Calculated properties

When ordered Rb0.5K0.5NaS (P4mm) is calculated with DFT-PBEsol, the Γ-point frequency of the computational cell's topmost phonon branch is 235.3 1/cm and the mixing energy relative to KNaS and RbNaS in the P4/nmm structure is 3.256 meV atom⁻¹.
We ran r²SCAN+D3(BJ) on Te2SbAsI2 (Pm) and found that its Γ-point frequency of the computational cell's topmost phonon branch is 201.0 1/cm and its mixing energy relative to TeAsI and TeSbI in the P21/m structure is 6.162 meV atom⁻¹.
When Ti3SnO8 (C222) is calculated with rigid-ion Morse (force field), the Γ-point frequency of the computational cell's topmost phonon branch is 877.6 1/cm and the mixing energy relative to TiO2 and SnO2 in the I41/amd structure is 5.001 meV atom⁻¹.
When gallium aluminum bismuth antimonide (Ga3Al2Bi2Sb3) (C2) is calculated with DFT-PBEsol, the Γ-point frequency of the computational cell's topmost phonon branch is 299.1 1/cm and the mixing energy relative to Ga3Al2Sb5 and Ga3Al2Bi5 in the C2 structure is 5.642 meV atom⁻¹.
We ran HSE06+D3 on Mo3WS12 (P4) and found that its Γ-point frequency of the computational cell's topmost phonon branch is 591.8 1/cm.
We ran SevenNet-0 (machine-learned potential) on Rb2CaBrClI2 (Immm) and found that its Γ-point frequency of the computational cell's topmost phonon branch is 242.9 1/cm.
When Ge2Te2SSe (Cm) is calculated with r²SCAN+D3(BJ), the Γ-point frequency of the computational cell's topmost phonon branch is 387.8 1/cm and the mixing energy relative to Ge2S3Se and Ge2Te3Se in the Cm structure is 12.11 meV atom⁻¹.
When ordered Sb2Te0.75S2.25 (Pm) is calculated with rVV10, the Γ-point frequency of the computational cell's topmost phonon branch is 297.4 1/cm, the mixing energy relative to Sb2S3 and Sb2Te3 in the Pnma structure is 18.59 meV atom⁻¹ and the hole effective mass (harmonic mean over directions) is 0.702 m₀.